First-principles data

cubic HfC (Fm-3m, #225), vacancy-mediated migration of Sc, on Hf's site, paired with a vacancy of Hf by PBEsol on r2SCAN geometries (remark: the same calculation in r2SCAN missed its lab check; a lower path may be missing) → Q at fixed vacancy concentration 5.03 eV
cubic RuTi (Pm-3m, #221), vacancy-mediated migration of Zn, on Ti's site, paired with a vacancy of Ti by optB86b-vdW on r2SCAN geometries (remark: the same calculation in r2SCAN missed its lab check; may not be converged with the cell's size; an upper bound) → Q at fixed vacancy concentration 2.97 eV
TaB2 (P6/mmm), Ca migration by the vacancy mechanism, on Ta's site, paired with a vacancy of Ta by optB86b-vdW on r2SCAN geometries (remark: the same calculation in r2SCAN missed its lab check) → Q at fixed vacancy concentration 6.35 eV
cubic RhAl (Pm-3m, #221), vacancy-mediated migration of Na, on Al's site, paired with a vacancy of Al by PBEsol on r2SCAN geometries (remark: the same calculation in r2SCAN missed its lab check; an upper bound) → Q at fixed vacancy concentration 2.27 eV